Calculated properties

Nb3MoRu (space group Cmcm), (110) surface, 8.7 Å film
functional: optPBE-vdW
D(E) averaged from about 0.2 eV below to about 0.2 eV above E<sub>F</sub>: 0.837 states/eV per atom

NiPd<sub>6</sub>Co<sub>2</sub> (space group Fmmm)
functional: HSE06
D(E) averaged from about 0.2 eV below to about 0.2 eV above E<sub>F</sub>: 0.298 states/eV per atom
spin polarization near the Fermi level: -34.84 %